A 2D slab of Bi$_{2}$AsSb$_{3}$Se$_{4}$Te$_{5}$ (-2.4% uniaxial strain along a shortest lattice vector) was studied in DFT (LDA), where its in-plane strain perpendicular to the loading direction equals 0.577 %.

monoclinic nickel gallium antimonide Ni$_{3}$Ga$_{2}$Sb$_{2}$ [No. 12] (+3% uniaxial strain along [100]) was studied in DFT-PBE, where its unit-cell edge length a equals 12.65 angstrom, its unit cell dimension b equals 3.782 angstrom, its cell parameter along the c axis equals 5.678 angstrom, its crystallographic density D$_{x}$ equals 7.566 g cm⁻³, its average nearest-neighbor distance equals 2.456 angstrom and its min. Ga–1NN distance equals 2.413 angstrom.

orthorhombic lutetium iron silicide LuFeSi$_{2}$ [No. 62] was studied in DFT-PBE, where its formation enthalpy equals -0.58 eV/atom.

rhombohedral Sn$_{2}$AsI [No. 166] (at 3 GPa) was studied in DFT (LDA), where its atomic volume equals 27.1 Å3/atom.

Within DFT-PBEsol, Ga5N2Sb2As [C2] is found to have a unit-cell edge length a of 11.80 angstrom, a unit cell dimension b of 5.329 angstrom, a cell parameter along the c axis of 8.411 angstrom, a crystallographic density D$_{x}$ of 6.063 g cm⁻³, an average nearest-neighbor distance of 2.160 angstrom and a conventional unit-cell parameter β of 134.0 °.

matlockite-type BaFCl was studied in PW91, where its theoretical minimum direct band gap equals 5.436 eV.

Within PBE+U, orthorhombic strontium scandium manganese oxide Sr$_{2}$ScMn$_{3}$O$_{7}$ [No. 47] is found to have a formation enthalpy of -2.59 eV/atom.

rhombohedral indium tungsten arsenide InWAs$_{3}$ [No. 167] was studied in PET-MAD-S 1.6 (machine-learned potential), where its lowest ω$_{opt}$(Γ) (< 0 if imaginary) equals -39.42 cm^-1.

BaSrTi2O6 [P4mm] (+1.5% biaxial strain in the (001) plane) was studied in DFT-PBEsol, where its lowest ω$_{opt}$(Γ) (< 0 if imaginary) equals -192.1 cm^-1, its average ε$_{∞}$ equals 6.530, its directionally averaged long-wavelength refractive index equals 2.555 and its signed birefringence (n$_{ε}$ − n$_{ω}$) equals 0.002. Experiment gives Ba0.5Sr0.5TiO3 (alloy, Pm-3m) an electronic permittivity of 5.72 (298 K, square of refractive index, film deposited at 40% OMR, refractive index squared). Experiment gives Ba0.5Sr0.5TiO3 (alloy, perovskite, Pm-3m) a refractive index of 2.19 (film, at 850 nm, average over 800-900 nm, Swanepoel envelope).

tetragonal indium scandium nitride InScN$_{2}$ [No. 122] was studied in DFT-PBE (remark: doubtful: it includes the strain energy of another functional's geometry), where its formation enthalpy equals -0.74 eV/atom.

w-BN [P63mc] (+2% biaxial strain in the (0001) plane) was studied in DFT-PBE, where its ε$_{s}$ equals 7.0. Experiment gives unstrained BN (hexagonal, P63/mmc) a static permittivity of 4.1 (ceramic).

Within MACE-MPA-0 (machine-learned potential), tetragonal lead cadmium sulfide PbCdS$_{2}$ [No. 123] is found to have a formation enthalpy of -0.46 eV/atom.

monoclinic palladium nickel silicide PdNi$_{3}$Si$_{4}$ [No. 6] was studied in GFN1-xTB (tight binding) (remark: doubtful: it relaxed to a cell whose proportions differ from the given one's by over 8%), where its lowest ω$_{opt}$(Γ) (< 0 if imaginary) equals 71.32 cm^-1.

orthorhombic gallium aluminum arsenide GaAl$_{4}$As$_{5}$ [No. 44] (+1% uniaxial strain along [001]) was studied in DFT-PBE, where its theoretical E$_{gap}$ equals 1.32 eV.

Within DFT-r2SCAN, cubic cesium mercury selenide Cs$_{2}$HgSe [No. 225] is found to have an incompressibility of 16 GPa.

Within optB86b-vdW, SnGe7 [P3m1] is found to have a formation enthalpy of 0.03 eV/atom.